According to SevenNet-l3i5 (machine-learned potential), GaAlN2 (Cm) (Cm order with 44% unlike pairs) has a total energy minus that of the Cm configuration in which 50% of pairs are unlike of 1.550 meV per atom.